LAK ΔSCF on r2SCAN geometries gives an O atom (neighbours Ga at 1.89 Å (which has 5 O), Ga at 1.92 Å (4 O), Zn at 1.93 Å (4 O); 3.53 Å from the defect) at interstitial H (charge -1; as H on metal; nearest metals Ga at 1.7 Å, Zn at 1.8 Å, Zn at 2.6 Å, In at 3.0 Å and Ga at 3.1 Å) in amorphous InGaZnO4 (cooled at 270 K/ps) (remark: not checked against measurements; a learned potential made the glass; usually not the lowest form at this charge; without the cell's charged background, about 0.2 eV higher per unit of positive charge) an O 1s core-level binding energy shift relative to the O average in the defect-free film of -0.17 eV.